Calculated properties

According to DFT-PBEsol, Zr3Ir2Cu [Cmmm] (-4.5% uniaxial strain along [001], other dimensions held) has a calculated band-gap energy of 0.00 eV. At the M08-SO level, trigonal BaFeSO₆ [P312] shows a calculated band-gap energy of 5.80 eV. According to B3LYP, trigonal Hf₂Sn₃S₄Se₆ [P3m1] (biaxially strained by +0.75% in the (0001) plane) has a calculated band-gap energy of 1.64 eV. According to DD-RSH-CAM, orthorhombic C₂Cl₄N₃P [Cmcm] has a calculated band-gap energy of 7.33 eV. At the TPSS level, trigonal NbW₃S₃Se₅ [P3m1] (at 3 gigapascals) shows a calculated band-gap energy of 0.00 eV. At the DFT-PBEsol level, BeAu2GeSe4 [Ama2] (on the lattice of BeAg2GeSe4) shows a calculated band-gap energy of 0.00 eV. According to r2SCAN-L, ScAgZn6 [P4/mmm] has a calculated band-gap energy of 0.00 eV. At the DFT-HSE06 level, CaO [Pm-3m] (at 6 GPa) shows a calculated band-gap energy of 4.49 eV. Experiment gives CaO (Fm-3m) at ambient pressure a band gap of 7.03 eV. At the DFT-r2SCAN level, rhombohedral ordered HgS₀.₅Se₀.₅ [R3m] (ordered R3m structure with 38% unlike-atom pairs) shows a calculated band-gap energy of 0.00 eV. According to r2SCAN+D3(BJ), 2H-TaS₂ (biaxially strained by -0.5% in the (0001) plane) has a calculated band-gap energy of 0.00 eV. According to OFR2, cubic LuPo [Fm-3m] has a calculated band-gap energy of 0.00 eV. At the DFT-PBEsol level, rhombohedral CdHfO₃ (cadmium hafnium oxide) [R-3] shows a calculated band-gap energy of 2.95 eV.